Calculated properties

Task: estimate the r²SCAN+rVV10 result for a substrate-free Hf₀.₅Zr₀.₅O₂ film with a thickness of 6 cation layers, cut parallel to the (010) plane of the polar Pca21 crystal (spontaneous polarization along c, Hf/Zr/Hf/Zr plane sequence, top and bottom surfaces each with 2 H₂O added per 27 Å²) (remark: not checked against measurements).
Answer: in-plane surface stress τ in the direction of the 5.06 Å cell vector (positive in tension) -1.16 N/m, τ⊥ (surface stress normal to the 5.06 Å cell edge, tension positive) -1.62 N/m and absolute off-diagonal component of the surface stress tensor, with one axis along the 5.06 Å cell edge 0.13 N/m